DFT results

Hg27NS26 (F-43m) by HSEsol => density ρ 7.83 g/cc, decomposition energy (negative if stable) 69 meV per atom
WTa2B2 (P4/mbm, tetragonal), (201) face by DFT-r2SCAN => E_vac − E_F 4.60 eV
SnPd3La4Sb8 (P-42m, tetragonal), nonmagnetic calculation by r2SCAN+rVV10 => mean atomic volume 25.9 Å³/atom
SnAu2Nd (P6_3/mmc, hexagonal) by DFT-r2SCAN => modulus of rigidity (G) 27 GPa, modulus of elasticity 73 GPa
RuMnBa2O6 (R-3m, rhombohedral) by DFT-r2SCAN (remark: the magnetic order is undecided) => net magnetic moment μ 0.10 μB/atom
D019 SnNi3 by DFT-r2SCAN => rms Fermi velocity 3.92 10⁵ m/s, plasma frequency for light polarized along a 3.37 eV, b-axis plasma frequency 3.37 eV, c-axis plasma frequency 5.25 eV
In5MgLa (P4/mmm, tetragonal), (102) face by DFT-r2SCAN (remark: perhaps lowered by a distortion) => surface energy γ 0.65 J m-2
ZnRu5Si4 (P4/mmm, tetragonal), (001) face by RPBE => DFT-RPBE adsorption energy E_ad of molecularly adsorbed N2 -0.82 eV